Simulation summary

- chromium phosphide, film with its surfaces parallel to the (100) planes, thickness t ≈ 9 Å: PBEsol net magnetic moment 0.4 μB/atom
- tetragonal Ga3Pt4Y2Si (P-4m2), indium atom occupying a silicon lattice site, site fraction 1/4: r2SCAN density of states within about 0.4 eV of the Fermi level 0.434 states/eV per atom
- monoclinic Sc8C2O (C2/m): SevenNet-0 (machine-learned potential) shear modulus (Hill average) 42.19 GPa, Young's modulus (Hill average) 112.1 GPa, Poisson's ratio (Hill average) 0.329, longitudinal speed of sound in a polycrystal 7.012 km/s, transverse speed of sound in a polycrystal 3.542 km/s, elastic Debye temperature 451.6 K
- orthorhombic Ga4Sc2La (Immm): r2SCAN density of states within about 0.2 eV of the Fermi level 0.524 states/eV per atom